Calculated properties

[r²SCAN] wurtzite AlN in P63mc, Be on Al's site next to a vacancy of Al, net spin 1 μB at charge +1 and 0 μB at charge 0, in a metastable form at charge 0 (remark: the same atoms are lower as another defect): offset ΔQ of the potential energy curve minima for charge states +1 and 0 = 0.98 amu^½ Å, maximum atomic displacement between charge states +1 and 0 = 0.09 Å
[HSE] monoclinic HfO2, Si_Hf-N_i pair, charge 0, spin 1/2, about C1 symmetry, nucleus: Hf with 7 O at 2.03 to 2.36 Å and 1 N at 2.77 Å, 2.77 Å from the atom with the most spin (remark: this charge is never the stable one; the isotropic part lacks core polarization): smallest-magnitude principal value of the ¹⁷⁷Hf hyperfine tensor = 19.2 MHz, principal component of A(¹⁷⁷Hf) with the second-largest magnitude = 20.0 MHz, principal component of A(¹⁷⁷Hf) with the largest absolute value = 27.5 MHz